At the r2SCAN+rVV10 level, the W_Nb defect in TaNbMo6 (P4/mmm, #123) (1 of 4 replaced) shows a D(E) averaged from about 0.4 eV below to about 0.4 eV above EF of 0.463 states/eV per atom. At the HISS level, WTi2VO8 (Cmmm, #65) (remark: not the ground state) shows a largest on-site spin moment of 1.719 μB. According to r²SCAN, the neutral V_Sn defect (8-fold site) in Hf5Sn4 (P6_3/mcm, #193) (Hf-rich limit, 36-atom supercell) has a formation enthalpy of -0.24 eV. At the GGA-PBEsol level, Mg10Zn2Sc (P-1, #2) (distant pair) shows a D(E) averaged from about 0.4 eV below to about 0.4 eV above EF of 0.427 states/eV per atom and an E_int of the pair (< 0 for attraction) of -0.072 eV. According to HSE, the (110) face of Pd8ZnIn2 (C2/m, #12) (3.9 Å thin film) has a D(E) averaged from about 0.2 eV below to about 0.2 eV above EF of 0.363 states/eV per atom. According to HSE, the (11-20) face of Cs2NaFeH6 (P-3m1, #164) (9.2 Å thin film) has a largest on-site spin moment of 0.971 μB. At the r²SCAN level, the neutral Mg_Al defect in Mg6ZnAl (C2/m, #12) (32-site supercell) shows a D(E) averaged from about 0.4 eV below to about 0.4 eV above EF of 0.359 states/eV per atom. At the r²SCAN level, the (010) face of AgZnGaS3 (Cm, #8) (7.6 Å thin film) shows an E_surf of 0.41 J m-2. At the HSE level, the (10-10) face of Hf6PdGa2 (P-62m, #189) (13.5 Å thin film) shows a D(E) averaged from about 0.2 eV below to about 0.2 eV above EF of 0.646 states/eV per atom. At the r2SCAN+SOC level, the neutral V_Cu defect (site 3 of 5) in AgCu9 (Cmmm, #65) (50-site supercell) shows a D(E) averaged from about 0.4 eV below to about 0.4 eV above EF of 0.274 states/eV per atom. At the HSE level, Ba2UMnS6 (Fm-3m, #225) shows a theoretical bandgap of 1.32 eV. According to RS-DDH, the neutral H_i defect in CaRuO4 (I4_1/amd, #141) (48-site supercell) has a theoretical widest gap in the density of states around EF of 2.153 eV, a theoretical HOMO-LUMO energy gap ΔEHL of 2.153 eV, a cell spin magnetic moment of 1 μB and a largest on-site spin moment of 0.910 μB. At the HISS level, the Sn_Bi defect (site 2 of 2) in SrBi2ZrO6 (R3, #146) (1 of 8 replaced) (remark: doubtful: the cell isn't fully relaxed) shows a theoretical widest gap in the density of states around EF of 1.995 eV, a theoretical HOMO-LUMO energy gap ΔEHL of 1.963 eV, a cell spin magnetic moment of 1 μB and a largest on-site spin moment of 0.182 μB. At the r²SCAN level, the Zr_Cd defect in wurtzite-stannite Cu2CdSiS4 (1 of 4 replaced) shows a substitutional energy of 0.27 eV. At the r²SCAN level, the (110) face of Ta5Mn4Fe (P4/mmm, #123) (8.6 Å thin film) shows a magnetization M of 0.52 Bohr magnetons per atom. According to r²SCAN, the neutral V_Al defect (12-fold site) in BaPt4Al6 (P-6m2, #187) (33-site supercell) has an average outward relaxation of the first-neighbor shell around the defect of -0.005 Å and a maximum atomic displacement in the host lattice of 0.178 Å. According to AM05, the (100) face of PbSn4S5 (I4, #79) (13.7 Å thin film) has an E_vac − E_CBM of 3.40 eV. According to GGA-PBEsol, the (110) face of CaRu2Ga3 (Cmcm, #63) (12.1 Å thin film) has an E_surf of 1.49 J m-2. At the r2SCAN+D3(BJ) level, a 2D form of Bi4Sb2Se4Te5 (Cm, #8) (1L) shows a conduction-band effective mass of 0.13 m₀. At the r2SCAN+D3(BJ) level, Pd3V2S8 (P-3m1) shows a formation energy per atom of -0.72 eV per atom. At the HISS level, a (001) thin film of ZrGe3 (around 10 angstroms thick, outermost zirconium swapped out for hafnium) shows a theoretical bandgap of 0.00 eV. At the r²SCAN level, W3MoGe4Si4 (P4mm) shows a lattice constant a of 3.267 Å and a c of 15.99 Å. At the r²SCAN level, the (101) surface of NbPt3Al2 (P4/mmm) (5.5 Å film) shows an average distance from each atom to its closest neighbor of 2.521 Å, a slab thickness between the outermost nuclei of 4.467 Å and a shortest interatomic distance of 2.473 Å. At the GGA-PBEsol level, Cd2Hg3S2Te3 (R3m) shows a bulk modulus of 46 GPa. According to HISS, a 2D form of Hf2PtSe4Te2 (Cm, #8) (2L) (remark: doubtful) has an E_vac − E_CBM of 4.45 eV. At the PET-OMat-S (machine-learned potential) level, RuRh3 (I4/mmm) shows a stiffness matrix element C44 of 189.3 GPa, a VRH Poisson's ratio of 0.252, a vL (polycrystal) of 6.160 km/s, a transverse wave speed cT in a polycrystalline solid of 3.548 km/s and a Debye temperature from elastic constants of 487.2 K. As measured, Rh0.75Ru0.25 (alloy, Fm-3m) has a Debye temperature of 396.9 K (calorimetric, from 1.4 to 4.2 K data, low-temperature specific heat). According to HSE, a neutral vanadium-on-ruthenium antisite in VRuIr6 (P4/mmm, #123) (32-atom cell, chemical potentials of the pure elements) (remark: doubtful: it includes the strain energy of another functional's geometry) has a formation enthalpy of -2.25 eV. At the TM level, Tl2CO3 (C2/m) shows a theoretical minimum direct energy gap of 3.029 eV. At the GGA-PBEsol level, the neutral V_Ga defect (site 1 of 3) in Y2IrNi3Ga4 (P-4m2, #115) (30-site supercell) shows an average outward relaxation of the first-neighbor shell around the defect of -0.769 Å and a maximum atomic displacement in the host lattice of 0.770 Å. According to r2SCAN+D3(BJ), a 2D form of stannic selenide (R-3m, #166) (5L) has an E_vac − E_CBM of 5.61 eV. Measurements on SnSe2 (P-3m1) find an electron affinity of 5.18 eV (n-type). At the PBEsol+DMFT level, a 2D form of PdCuBr6 (C2/m, #12) (2L) shows a largest paramagnetic-state d-shell local moment at long times of 0.041 μB, a maximum instantaneous local moment of a d shell of 1.004 μB and a QP mass enhancement of 1.006. At the HSE level, the neutral C_i defect in ZrPtIn5 (P4/mmm, #123) (28-atom cell, chemical potentials of the pure elements) (remark: doubtful: it includes the strain energy of another functional's geometry) shows a formation enthalpy of 2.93 eV.